First-principles data

[r²SCAN+rVV10] t-phase Hf0.5Zr0.5O2 (P42/nmc) with 6.25% Ag (cation-site basis) and 4.69% compensating O vacancies (O-site basis), fully relaxed Hf15Zr15Ag2O61 supercell, one special quasi-random structure (remark: the tetragonal cell is distorted, and is tetragonal only on average): effective coordination number of Ag = 5.6, mean bond length of Ag = 2.437 Å, effective coordination number of Hf = 6.5, mean bond length of Hf = 2.124 Å, effective coordination number of Zr = 6.6, mean bond length of Zr = 2.148 Å